First-principles data

| Crystal | Space group | Case | Method | Result |
|---|---|---|---|---|
| MoY6O12 | No. 148 | - | MACE-MPA-0+D3(BJ) (machine-learned potential) | lowest optical phonon at the zone centre (negative if imaginary) 102.3 cm⁻¹ |
| Ge2HfSiO8 | Pmmm | - | TPSS | electron effective mass 0.36 m_e |
| TiNi5Cu2 | I4/mmm | -0.8% biaxial strain in the (001) plane | r²SCAN+rVV10 | volume 11.0 Å³/atom |
| V2CO | No. 194 | applied [0001]–[1-100] shear of +2.4% | MACE-MPA-0 (machine-learned potential) | energy relative to the unstrained cell 0.051 meV/atom; shear stress 0.095 GPa |
| GeSeO | No. 144 | - | PET-MAD-S 1.6 (machine-learned potential) | elastic constant C44 28.37 GPa; Poisson's ratio (Hill average) 0.259; longitudinal speed of sound in a polycrystal 3.770 km/s; transverse speed of sound in a polycrystal 2.150 km/s; elastic Debye temperature 257.3 K |
| Cu2ZnBaP2 | No. 164 | - | OFR2 | volume 17.6 Å³/atom |
| α-AgGaO2 | R-3m | - | GLLB-SC | electron effective mass 0.35 m_e |
| BiAgBa | No. 194 | - | DFT (PBEsol) | bulk modulus 40 GPa |